Computed values

With r2SCAN, we obtain for a Zn atom (bonded to 4 O; 3.16 Å from the defect) at interstitial H (charge -1; as H on metal; nearest metals Zn at 1.6 Å, In at 2.1 Å, Zn at 2.5 Å, Ga at 2.5 Å and Zn at 3.2 Å) in amorphous In-Ga-Zn-O (In:Ga:Zn = 2:1:2) (remark: such values missed their lab check; a learned potential made the glass; usually not the lowest form at this charge; includes a lasting rearrangement of the glass) a ⁶⁷Zn quadrupolar coupling constant C_Q of 13.6 MHz and an EFG tensor asymmetry of 0.47.
With r2SCAN, we obtain for a Zn atom (bonded to 4 O; 1.94 Å from the defect) at an O vacancy (charge +2; the missing O was bonded to 2 In and 2 Zn; nearest metals Zn at 1.6 Å, Zn at 1.9 Å, In at 2.5 Å, In at 2.6 Å and Ga at 3.0 Å) in amorphous InGaZnO4 (cooled at 270 K/ps) (remark: such values missed their lab check; a learned potential made the glass; includes a lasting rearrangement of the glass) a ⁶⁷Zn quadrupolar coupling constant C_Q of 20.9 MHz and an EFG tensor asymmetry of 0.70.
With r2SCAN, we obtain for a Zn atom (bonded to 4 O; to 5 O without the defect; 2.31 Å from the defect) at an O vacancy holding one H (charge +1; as H on metal; the missing O was bonded to 2 Ga and 2 Zn; nearest metals Ga at 1.9 Å, Zn at 2.0 Å, Zn at 2.3 Å, Ga at 2.4 Å and Ga at 3.2 Å) in amorphous Ga-Zn oxide (Ga:Zn = 5:1) (remark: such values missed their lab check; a learned potential made the glass) a ⁶⁷Zn quadrupolar coupling constant C_Q of 13.7 MHz and an EFG tensor asymmetry of 0.87.
With HSE06 on r2SCAN geometries, we obtain for a Zn atom (bonded to 4 O; 3.85 Å from the defect) at an O vacancy (charge +2; the missing O was bonded to 1 In, 1 Ga and 2 Zn; nearest metals In at 2.4 Å, Zn at 2.5 Å, Zn at 2.8 Å, Ga at 3.0 Å and Ga at 3.3 Å) in amorphous In-Ga-Zn oxide (In:Ga:Zn = 1:3:2) (remark: such values missed their lab check; a learned potential made the glass) a ⁶⁷Zn quadrupolar coupling constant C_Q of 26.0 MHz.
With LAK on r2SCAN geometries, we obtain for a Zn atom (with a share of the trapped electrons; neighbours O at 1.98, 1.98 and 1.99 Å; nearest metal In at 2.61 Å; 4.49 Å from the defect) at an O vacancy holding one H (charge -1; as H on metal; the missing O was bonded to 1 In, 1 Ga and 1 Zn; nearest metals Ga at 1.6 Å, In at 2.2 Å, Zn at 2.9 Å, In at 3.3 Å and In at 3.5 Å) in amorphous In-Ga-Zn-O (In:Ga:Zn = 5:1:6) (remark: such values missed their lab check; a learned potential made the glass; it may ionize in a larger cell; metals trap two of the electrons, and in HSE06 such forms are almost never as stable as charge +1; the sign means little, as η is near 1) a ⁶⁷Zn quadrupolar coupling constant C_Q of -7.7 MHz and an EFG tensor asymmetry of 0.89.
Calculations on a Zn atom (bonded to 4 O; 3.47 Å from the defect) at an O vacancy holding one H (charge +1; as H on metal; the missing O was bonded to 2 In and 2 Zn; nearest metals In at 1.9 Å, Zn at 2.5 Å, In at 2.6 Å, Zn at 3.0 Å and Zn at 3.4 Å) in amorphous In-Ga-Zn-O (In:Ga:Zn = 1:1:2) with LAK on r2SCAN geometries (remark: such values missed their lab check; a learned potential made the glass) yield a ⁶⁷Zn quadrupolar coupling constant C_Q of 28.8 MHz.
Calculations on a Zn atom (bonded to 3 O and 1 H; to 4 O without the defect; 1.75 Å from the defect) at interstitial H (charge -1; as H on metal; nearest metals Zn at 1.6 Å, Zn at 1.7 Å, Zn at 2.2 Å, Zn at 2.8 Å and Zn at 3.2 Å) in amorphous Ga-Zn oxide (Ga:Zn = 1:5) with HSE06 on r2SCAN geometries (remark: such values missed their lab check; a learned potential made the glass; usually not the lowest form at this charge; includes a lasting rearrangement of the glass) yield a ⁶⁷Zn quadrupolar coupling constant C_Q of 22.2 MHz.
With LAK on r2SCAN geometries, we obtain for a Zn atom (bonded to 4 O at 1.89 to 1.99 Å) in amorphous Ga-Zn oxide (Ga:Zn = 2:1) (defect-free, quenched sample 1) (remark: such values missed their lab check; a learned potential made the glass) a ⁶⁷Zn quadrupolar coupling constant C_Q of 25.7 MHz.
Calculations on a Zn atom (neighbours O at 1.93, 1.96, 1.99 and 2.00 Å; nearest metal Zn at 2.94 Å; 2.61 Å from the defect) at interstitial H (charge +1; as a hydroxyl; nearest metals Zn at 2.6 Å, In at 2.8 Å, Zn at 2.8 Å, In at 2.9 Å and Ga at 3.0 Å) in amorphous In-Ga-Zn-O (In:Ga:Zn = 5:1:3) with r2SCAN (remark: such values missed their lab check; a learned potential made the glass; includes a lasting rearrangement of the glass) yield a ⁶⁷Zn quadrupolar coupling constant C_Q of 17.0 MHz and an EFG tensor asymmetry of 0.79.
With LAK on r2SCAN geometries, we obtain for a Zn atom (neighbours O at 1.89, 1.91, 2.16 and 2.36 Å; H at 1.88 Å; nearest metal In at 3.17 Å; 1.86 Å from the defect) at an O vacancy holding one H (charge +1; as H on metal; the missing O was bonded to 1 In and 3 Zn; nearest metals Zn at 1.9 Å, In at 1.9 Å, Zn at 2.1 Å, Zn at 2.6 Å and Zn at 3.3 Å) in indium zinc oxide (amorphous, 1 In per 1 Zn) (remark: such values missed their lab check; a learned potential made the glass) a ⁶⁷Zn quadrupolar coupling constant C_Q of -31.9 MHz and an EFG tensor asymmetry of 0.48.
With HSE06 on r2SCAN geometries, we obtain for a Zn atom (bonded to 3 O; to 4 O without the defect; 1.91 Å from the defect) at an O vacancy (charge 0; the missing O was bonded to 4 Zn; nearest metals Zn at 1.5 Å, Zn at 1.8 Å, Zn at 1.9 Å, Zn at 2.8 Å and Zn at 3.3 Å) in amorphous In-Ga-Zn-O (In:Ga:Zn = 1:1:4) (remark: such values missed their lab check; a learned potential made the glass) a ⁶⁷Zn quadrupolar coupling constant C_Q of 17.1 MHz.
Calculations on a Zn atom (bonded to 4 O at 1.93 to 1.96 Å) in amorphous In-Ga-Zn oxide (In:Ga:Zn = 2:2:1) (defect-free, quenched sample 8) with r2SCAN with semicore states (remark: such values missed their lab check; a learned potential made the glass) yield a ⁶⁷Zn quadrupolar coupling constant C_Q of -8.7 MHz.
With LAK on r2SCAN geometries, we obtain for a Zn atom (bonded to 4 O at 1.87 to 2.33 Å) in indium zinc oxide (amorphous, 2 In per 1 Zn) (defect-free, quenched sample 1) (remark: such values missed their lab check; a learned potential made the glass) a ⁶⁷Zn quadrupolar coupling constant C_Q of 36.2 MHz.
With HSE06 on r2SCAN geometries, we obtain for a Zn atom (bonded to 4 O; 3.14 Å from the defect) at an O vacancy holding two H (charge 0; as two H on metals; the missing O was bonded to 2 In and 2 Zn; nearest metals Zn at 2.0 Å, In at 2.1 Å, In at 2.2 Å, Zn at 2.5 Å and Zn at 3.4 Å) in amorphous In-Ga-Zn-O (In:Ga:Zn = 2:1:1) (remark: such values missed their lab check; a learned potential made the glass) a ⁶⁷Zn quadrupolar coupling constant C_Q of -16.1 MHz.
With r2SCAN, we obtain for a Zn atom (bonded to 4 O at 1.89 to 2.17 Å) in indium zinc oxide (amorphous, 1 In per 2 Zn) (defect-free, quenched sample 2) (remark: such values missed their lab check; a learned potential made the glass) a ⁶⁷Zn quadrupolar coupling constant C_Q of 26.3 MHz and an EFG tensor asymmetry of 0.72.
Calculations on a Zn atom (bonded to 4 O at 1.88 to 2.14 Å) in indium zinc oxide (amorphous, 5 In per 1 Zn) (defect-free, quenched sample 2) with r2SCAN (remark: such values missed their lab check; a learned potential made the glass; the sign means little, as η is near 1) yield a ⁶⁷Zn quadrupolar coupling constant C_Q of -23.0 MHz and an EFG tensor asymmetry of 0.95.